Computed values

r2SCAN meta-GGA run on Bi2Fe [I4/mcm] finished: mass per unit volume = 10.98 g/cm^3, formation energy with respect to competing phases = 360 meV/atom, cohesive energy = 2.72 eV per atom, DOS at the Fermi level = 0.50 per eV per atom
DFT (PBEsol) run on K2SiF6 [P-3m1] finished: mass per unit volume = 3.00 g/cm^3; vs measured: K2SiF6 (cubic, Fm-3m): density = 2.665 g/cm³ (290 K)
r2SCAN meta-GGA run on InAl3 [Pm-3m] finished: mass per unit volume = 4.41 g/cm^3, formation energy with respect to competing phases = 176 meV/atom, cohesive energy = 3.12 eV per atom, DOS at the Fermi level = 0.39 per eV per atom
r2SCAN+rVV10 run on cubic cesium lead bromide finished: mass per unit volume = 4.73 g/cm^3, formation energy with respect to competing phases = 36 meV/atom, cohesive energy = 3.12 eV per atom; vs measured: CsPbBr3 (orthorhombic, Pnma): density = 4.87 g/cm³ (300 K)
r2SCAN meta-GGA run on Heusler AlPd2Sc [Fm-3m] finished: mass per unit volume = 7.41 g/cm^3, formation energy with respect to competing phases = -34 meV/atom, cohesive energy = 4.92 eV per atom, DOS at the Fermi level = 0.46 per eV per atom
r2SCAN meta-GGA run on CdLiNaSe2 [P3m1] finished: mass per unit volume = 4.29 g/cm^3, formation energy with respect to competing phases = -14 meV/atom, cohesive energy = 2.90 eV per atom
r2SCAN meta-GGA run on Heusler AlNbRu2 finished: mass per unit volume = 9.18 g/cm^3, formation energy with respect to competing phases = -185 meV/atom, cohesive energy = 6.40 eV per atom, DOS at the Fermi level = 0.04 per eV per atom
r2SCAN+rVV10 run on cubic perovskite rubidium lead iodide finished: mass per unit volume = 4.56 g/cm^3, formation energy with respect to competing phases = 99 meV/atom, cohesive energy = 2.71 eV per atom
DFT (PBEsol) run on rubidium hexafluorosilicate (Rb2SiF6) [P-3m1] finished: mass per unit volume = 3.82 g/cm^3; vs measured: Rb2SiF6 (Fm-3m): density = 3.3383 g/cm³ (293 K)